First-principles data

Crystal; System; Functional; Remark; Result
gaseous ReI; name: rhenium monoiodide; ωB97M-V//ωB97X-D3(BJ); "not checked against measurements; probably a little low, as the bonds to iodine come out too short"; anion vertical detachment energy 2.13 eV
gaseous SeOCl; name: chlorooxoselenium; r2SCAN-D4//ωB97X-D3(BJ); "not checked against measurements; a ground state's spin is unsure"; anion vertical detachment energy 3.96 eV
gaseous nBu; name: butyl radical; r2SCAN-D4//ωB97X-D3(BJ); "not checked against measurements; the ion is at best metastable"; anion vertical detachment energy 0.26 eV
gaseous Si(vinyl)F3; name: trifluoro(vinyl)silane; B2GP-PLYP-D3(BJ)//ωB97X-D3(BJ); "not checked against measurements; the ion is at best metastable"; anion vertical detachment energy 0.27 eV
gaseous Co(SiCl3)(CO)2; name: dicarbonyl(trichlorosilyl)cobalt; PBE0-D3(BJ)//ωB97X-D3(BJ); not checked against measurements; anion vertical detachment energy 3.35 eV
gaseous WOBr2; name: dibromooxotungsten; PBE0-D3(BJ)//ωB97X-D3(BJ); not checked against measurements; anion vertical detachment energy 1.96 eV
gaseous PdF4; name: palladium tetrafluoride; CCSD(T)//ωB97X-D3(BJ); "not checked against measurements; a large triples correction"; anion vertical detachment energy 6.47 eV
gaseous AlMe3(SMe2); name: (dimethyl sulfide)trimethylaluminium; ωB97M-V//ωB97X-D3(BJ); "not checked against measurements; spin-contaminated"; anion vertical detachment energy (the anion is in loosely held pieces) 3.67 eV
gaseous ScI; name: scandium monoiodide; B2GP-PLYP-D3(BJ)//ωB97X-D3(BJ); "not checked against measurements; probably a little low, as the bonds to iodine come out too short"; anion vertical detachment energy 1.29 eV
gaseous Ru(PF3)3; name: tris(trifluorophosphine)ruthenium; r2SCAN-D4//ωB97X-D3(BJ); not checked against measurements; anion vertical detachment energy 3.19 eV
gaseous TaH; name: tantalum monohydride; CCSD(T)//ωB97X-D3(BJ); not checked against measurements; anion vertical detachment energy 0.85 eV
gaseous PdCp(NH2); name: amido(cyclopentadienyl)palladium; ωB97M-V//ωB97X-D3(BJ); "not checked against measurements; spin-contaminated; lacks the spin-orbit correction"; anion vertical detachment energy (the anion is rearranged) 2.27 eV
gaseous BrF5; name: bromine pentafluoride; B2GP-PLYP-D3(BJ)//ωB97X-D3(BJ); "not checked against measurements; spin-contaminated"; anion vertical detachment energy 5.93 eV